DFT results

PdRh3Ni4As2P2 (space group I4mm) by PET-OMat-S (machine-learned potential) → formation energy -0.49 eV/atom
InGa2Al2Sb5 (space group Cm), (010) surface, 8.8 Å film by PET-OMAD-S (machine-learned potential) → surface energy 0.52 J m-2
Ru2CoAl3 intermetallic (space group P4/mmm), (101) surface, t_film = 11.1 Å by DFT-r2SCAN → D(E) averaged from about 0.2 eV below to about 0.2 eV above E_F 0.657 states/eV per atom
ZnGeN2 (space group I-42d) by GW (G0W0@r²SCAN) → theoretical widest DOS gap near the Fermi level E_F 2.966 eV, theoretical ε(lowest unoccupied) − ε(highest occupied) 2.966 eV [experiment: ZnGeN2 (orthorhombic, Pna21): band gap = 3.3 eV (direct)]